DFT results

Crystal, Space group, Method, Bulk modulus B [GPa]
cubic Al12Ba8NaSbO24, Pm-3m, r²SCAN, 93